DFT results

Compound  Space group  Functional  Distance to the next valence band [eV]
monoclinic Rb3KNa2Br6  No. 12  r2SCAN+rVV10  0.00
triclinic C17H19N  No. 2  r2SCAN+rVV10  0.00
tetragonal NaInSnF6  No. 102  r2SCAN meta-GGA  0.00
tetragonal Fr2NbOCl5  No. 107  r2SCAN+rVV10  0.00